DFT results

| Crystal | Space group | Case | Theory | Remark | Result |
|---|---|---|---|---|---|
| CrW$_3$V$_4$ | P4/mmm, No. 123 | neutral Cr$_{\mathrm{V}}$ (8-fold site), 32-atom cell | HSE06 | - | electronic DOS in a window of about ±0.4 eV centered on the Fermi energy 0.720 states/eV per atom |
| Mn$_2$Ge | I4/mmm, No. 139 | Fe$_{\mathrm{Mn}}$ (12-fold site), 12.5% Fe | r2SCAN | - | electronic DOS in a window of about ±0.4 eV centered on the Fermi energy 0.627 states/eV per atom; DOS spin polarization near E$_F$ -2.63 %; M$_{tot}$ per cell 20.99 μB; maximum atom-resolved spin moment 3.141 μB |
| CuGePSe | R3m, No. 160 | - | PBEsol | - | electronic DOS in a window of about ±0.4 eV centered on the Fermi energy 0.214 states/eV per atom |
| Ni$_{14}$FeSi | P4/mmm, No. 123 | - | r2SCAN | - | electronic DOS in a window of about ±0.4 eV centered on the Fermi energy 0.976 states/eV per atom; DOS spin polarization near E$_F$ -64.60 %; maximum atom-resolved spin moment 3.145 μB |
| ordered Sr$_{0.7}$Ca$_{0.3}$ | P-1, No. 2 | Ba$_{\mathrm{Sr}}$ (site 2 of 4), 1 in 21 | HSE06 | - | electronic DOS in a window of about ±0.4 eV centered on the Fermi energy 0.990 states/eV per atom |
| Sn$_4$Cu$_2$Ni | R-3m, No. 166 | - | HSE12s | - | electronic DOS in a window of about ±0.4 eV centered on the Fermi energy 0.316 states/eV per atom |
| Sc4Pd2NiZn | R-3m | neutral Sc-on-Zn antisite, 32-atom cell | SG4 | - | electronic DOS in a window of about ±0.4 eV centered on the Fermi energy 0.869 states/eV per atom |
| AuSrSi | P6$_3$/mmc, No. 194 | neutral Si$_{\mathrm{Au}}$, 24-atom cell | HSE06 | doubtful | electronic DOS in a window of about ±0.4 eV centered on the Fermi energy 0.312 states/eV per atom |